Simulation summary

ZnFeZr2 in P4/mmm, no. 123 | r²SCAN | mean Bader basin volume (Zr) 15.8 Å³ | mean Bader basin volume (Fe) 19.8 Å³ | mean Bader basin volume (Zn) 19.3 Å³